Q: What does r²SCAN+U give for Al₂VO₄ [Imma, #74]?
A: The volume is 9.6 Å^3/atom.

Q: What does DFT-r2SCAN give for SrLaNiH₅ [P2₁/m, #11]?
A: The ΔHf is -0.60 eV per atom.

Q: What does r²SCAN+rVV10 give for ZnGa₃Ge₂Te₂ [C2, #5]?
A: The ΔHf is -0.14 eV per atom.

Task: estimate the DFT-HSE06 result for LaMgTaO5 [P4/nmm].
Answer: computed smallest valence-to-conduction band separation at the same k-point 4.54 eV and computed band gap with SOC 4.52 eV